{"compound": "Si dangling bond back-bonded to three O atoms near the interface of SiO2 on Si0.5Ge0.5(001) strained to Si", "system": "3.6 Å into the amorphous SiO2 from interface 2, total charge 0, reaction: Si-H + HF → Si-F + H2", "method": "HISS", "remark": "one path at one site in one model; not checked against measurements", "ETS − EFS [eV]": 2.84}